crystal, symmetry, system, method, result
LaAl2Ge2, P-3m1, -, DFT-PBEsol, c-axis resistivity–mean free path product 57.76 10⁻¹⁶ Ω m²
In3N2As, P3m1, -, DFT-PBEsol, c-axis resistivity–mean free path product 93.53 10⁻¹⁶ Ω m²
γ-CuTi-type TiAg, -, "(001) in-plane biaxial strain of +3%, no out-of-plane cell relaxation", DFT-PBEsol, c-axis resistivity–mean free path product 27.41 10⁻¹⁶ Ω m²; mean biaxial stress (tension positive) 6.834 GPa
LaAlGe, I4_1md, "(001) in-plane biaxial strain of +3.6%, no out-of-plane cell relaxation", DFT-PBEsol, c-axis resistivity–mean free path product 93.01 10⁻¹⁶ Ω m²; E_strain 27.75 meV atom⁻¹; mean biaxial stress (tension positive) 4.840 GPa
CaRu2P2, I4/mmm, -, DFT-r2SCAN, c-axis resistivity–mean free path product 14.43 10⁻¹⁶ Ω m²
β1-Ni3Si, -, "ε_[111] = +1.6%, uniaxial", DFT-PBEsol, "c-axis resistivity–mean free path product 25.83 10⁻¹⁶ Ω m²; E_strain 2.965 meV atom⁻¹; uniaxial stress (+ tensile, − compressive) 5.633 GPa"
TaW, P4/mmm, superlattice with a 3 + 3 repeat, DFT-r2SCAN, c-axis resistivity–mean free path product 10.74 10⁻¹⁶ Ω m²
TaAl3, I4/mmm, constrained to the HfAl3 lattice, DFT-PBEsol, c-axis resistivity–mean free path product 37.26 10⁻¹⁶ Ω m²